First-principles data

formula, symmetry, case, theory, lowest ω_opt(Γ) (< 0 if imaginary) [cm^-1]
PtGaGe, F4̄3m, -, DFT-HSE06, 160.6
AuBiS₂, R3̄m, biaxially strained by +0.75% in the (0001) plane, DFT-HSE06, 35.75
TaNb2AsP2, Imm2, -, PET-OMAD-S (machine-learned potential), 51.47
Ba₄AsSe₂Br, P2/m, -, DFT-HSE06, 51.56